Calculated properties

According to DD-RSH-CAM, a cobalt-for-indium substitution in ZnInGaO₄ (R3m, No. 160) (remark: this charge state isn't settled) has a shortest Co–O separation, defect charge -1 of 2.18 Å and a cobalt displacement from the lattice site in the -1 charge state of 0.00 Å.